DFT results

At the r²SCAN+rVV10 level, the reaction PhCOOH → C7H5O2* + H* (by O-H scission; PhCOOH = benzoic acid) on clean Mo(110) surface (A = 1.12 nm² per cell) shows an O–H separation at the saddle point for the bond that breaks of 1.26 Å, a minimum possible magnitude of the transition state's imaginary frequency of 1451 cm-1 and a ZPE correction to the transition-state energy, relative to the separated reactants of -0.32 eV.